First-principles data

r²SCAN+rVV10 run on La-doped tetragonal (P42/nmc) HfO₂ with La on 6.25% of cation sites and compensating vacancies on 1.56% of O sites, in-plane cell vectors of the polar phase's (111) plane scaled by +1% biaxial strain, own orientation of lowest energy, one special quasi-random Hf₃₀La₂O₆₃ cell (remark: this method missed its lab check; the tetragonal cell is distorted, and is tetragonal only on average) finished: relative energy with respect to the ferroelectric Pca2_1 film = 26.0 meV per formula unit
r²SCAN molecular dynamics run on rearranged form of bare monoclinic HfO2(001), then modified (added HCl: 5.7 per nm²), recoil ejection of HfCl from the surface, single trajectory, 15.44 eV kick to the whole HfCl group along the outward normal (5 Hf-O and 1 Hf-Cl surface bonds, Hf 2.21 Å below the topmost atom), 1.06 nm² surface cell at 0 K (remark: may be off, as the trajectory didn't conserve energy well) finished: increase in potential energy at t = 14.8 fs = 1.77 eV, increase in potential energy at t = 29.8 fs = 3.27 eV, increase in potential energy at t = 46.3 fs = 4.34 eV, increase in potential energy at t = 65.8 fs = 6.59 eV, increase in potential energy at t = 89.49 fs = 7.41 eV, increase in potential energy at t = 117.97 fs = 9.12 eV
PBEsol run on a-Ti₄₅Si₃₀O₂₅, formed by rapid cooling of the melt (remark: a learned potential made the glass) finished: shortest d(O–O) = 2.29 Å, smallest distance between oxygen and silicon atoms = 2.37 Å, smallest distance between oxygen and titanium atoms = 1.83 Å, shortest d(Si–Si) = 2.30 Å, smallest distance between silicon and titanium atoms = 2.43 Å, shortest d(Ti–Ti) = 2.49 Å
r2SCAN run on monoclinic gallium sesquioxide, defect pair of a substitutional tin impurity at the gallium site and a substitutional zinc impurity at the gallium site, lowest-energy structure taken separately for each charge (remark: the pair may not be bound; the supercell may bias an open shell's anisotropy; not checked against measurements) finished: strain derivative of the defect formation energy, dE_f/dε, for biaxial tension in the (001) plane, q = +2, EF at the VBM = -187 meV/%, formation energy change per unit tensile strain under [100] uniaxial stress, q = +2, EF at the valence band maximum = -46 meV/%
B3LYP-D4/C-PCM run on second transition state in the aqueous cleavage of the Si-H bond of SiH2(OH)-H by HF, 3 further explicit waters, etchant at 1 mol/L, associative path; at this point: Si-H breaks and H transfer finished: Si–H distance to the leaving group = 1.713 Å, unsigned wavenumber of the imaginary mode = 994 cm⁻¹
r²SCAN+rVV10 run on hydroxylated (101) face of α-cristobalite SiO₂ with 4.9 OH nm⁻² present as single silanols, band of the C-C stretch of CH3 bonded to C (mixed with the rock of CH3 bonded to C; one mode per cell) at the reacting site before the step O-Ru(EtCp)* + N2H4 → O-Ru(NHNH2)* + EtCpH (earlier: Ru(EtCp)(dmpd) binds at O-H and loses dmpd as Hdmpd; dmpd = 2,4-dimethylpentadienyl), simulation cell of 1.6 nm² (remark: such values missed their lab check in r2SCAN+rVV10) finished: band position (harmonic approximation) = 989 cm⁻¹, harmonic frequency ω of the deuterated analog (D for H) = 767 cm⁻¹
r²SCAN ΔSCF on r²SCAN+rVV10 geometries run on clean Ge(100)-p(2×2) surface with asymmetric dimers, F atom (bonded to C; F-C 1.34 Å; one of 2 alike) of intact adsorbed hexafluorobutadiene, surface coverage 0.78 nm⁻² (remark: its lab check passed, but had no case like this) finished: F 1s binding energy (referenced to the vacuum level of the adsorbate-free surface, calibrated to one measured line) = 691.99 eV
harmonic transition-state theory on RPBE//rev-vdW-DF2 run on Si₃H₈* → SiH₃SiH₂SiH₂* + H* on Ni-precovered, Si-terminated NiSi₂(111) (15.6 Ni/nm²), A = 1.15 nm² (remark: an adsorbate has partly split; an adsorbed state may be short-lived) finished: log10 of the reverse rate constant in s⁻¹ at 300 °C, per site at unit coverages = 7.3
r²SCAN with a full core hole run on low-density amorphous InGaZnO₄ (4.75 g/cm³), O atom (neighbours Zn at 1.84 Å (which has 3 O), Ga at 1.86 Å (4 O), Zn at 2.00 Å (4 O)), quenched, defect-free, sample ID 8, 1 eV broadening applied, energy calibrant: measured ZnO peak (remark: such values missed their lab check; a learned potential made the glass) finished: O K-edge absorption threshold (taken at a cross-section of 0.25 Mb) = 531.95 eV, spectral centroid Ec of the oxygen K-edge absorption in the range 528 to 548 eV = 538.50 eV, O K-edge NEXAFS peak position (1st of 4) = 534.6 eV, O K-edge photoabsorption peak location (no. 2 of 4) = 538.8 eV, O K-edge XANES peak position (peak 3 of 4) = 542.3 eV, position of the 4th of 4 absorption peaks at the O K edge = 547.0 eV
HSE06 run on B4 zinc monoxide, substitutional nickel impurity at the zinc site, charge 0, spin 1, about Cs symmetry, nucleus: Ni with 4 O at 1.96 to 1.99 Å, part of the defect and with the most spin (remark: transition-metal guests' couplings missed their lab check; much of the isotropic part may be the PAW potential's error; the orbital term is left out, and may be large) finished: ⁶¹Ni A-tensor principal value (smallest in magnitude) = 46.1 MHz, ⁶¹Ni A-tensor principal value (middle by magnitude) = 50.9 MHz, largest-magnitude eigenvalue of the nickel-61 hyperfine coupling tensor = 82.1 MHz, core-polarization contribution to the ⁶¹Ni isotropic hyperfine coupling constant = 88.0 MHz
LDA run on C-doped rutile TiO₂ (1 C replacing Ti in 16 formula units), stress-free, space group Cm, the ideal rutile cell's axes a ≤ b (remark: not checked against measurements; the cell is polar, so this may be a frozen ferroelectric's response; undoped rutile TiO2 comes out much too soft; includes local shifts around the defects) finished: ionic polarization calculated from formal charges = 23.2 μC/cm2
HSE06 on r²SCAN geometries run on In-Ga-Zn oxide (amorphous, 4:1:1 metal atomic ratio), Zn atom (bonded to 4 O; 3.92 Å from the defect) at an O vacancy holding one H (charge +1; as H on metal; the missing O was bonded to 3 In; nearest metals In at 2.1 Å, In at 2.3 Å, In at 2.5 Å, In at 3.1 Å and In at 3.2 Å) (remark: such values missed their lab check; a learned potential made the glass) finished: C_Q (e²qQ/h) of ⁶⁷Zn = 21.4 MHz
collision-limit rate theory on r²SCAN-D4//ωB97X-D3(BJ) run on gas-phase ligand exchange Ti(N(CH3)2)2Cl2 + AlCl3 → Ti(N(CH3)2)Cl3 + Al(N(CH3)2)Cl2 (remark: not checked against measurements; no saddle was found, and the real rate may be far lower; the pair may be trapped as a complex) finished: log10 k∞ at 100 °C (upper limit, k∞ in cm³ molecule⁻¹ s⁻¹) = -9.9, log10 k∞ at 200 °C (upper limit, k∞ in cm³ molecule⁻¹ s⁻¹) = -9.9, log10 k∞ at 300 °C (upper limit, k∞ in cm³ molecule⁻¹ s⁻¹) = -9.8, log10 k∞ at 400 °C (upper limit, k∞ in cm³ molecule⁻¹ s⁻¹) = -9.8
r2SCAN run on NbAl3 [I4/mmm], D022 structure, in compression along [001], other stresses relaxed finished: lateral strain ε_lat parallel to [100] at 12% axial shortening = 3.2 %, lateral strain ε_lat parallel to [100] at 14% axial shortening = 4.3 %, lateral strain ε_lat parallel to [100] at 16% axial shortening = 5.6 %
r2SCAN run on interstitial H in amorphous In2O3 (in cells of 150 atoms), 150-atom sample no. 3 (remark: a learned potential made the glass; not checked against measurements) finished: all-O-site mean energy relative to the global minimum found, q = +1 = 0.82 eV, standard deviation of the O-site energies, all sites, +1 charge state = 0.35 eV
r2SCAN run on In-Ga-Zn oxide (amorphous, 5:1:6 metal atomic ratio), O atom (neighbours Zn at 2.01 Å (which has 5 O), Zn at 2.02 Å (4 O), Zn at 2.12 Å (4 O), In at 2.21 Å (5 O)), defect-free, melt-quenched sample 7 (remark: not checked against measurements; a learned potential made the glass) finished: initial-state chemical shift of the O 1s binding energy from its mean in the defect-free film = -0.08 eV